Calculated properties

Crystal; Symmetry; Functional; Mean atomic volume [Å3/atom]
VCoK2O5; P2_1, No. 4; r²SCAN+U; 18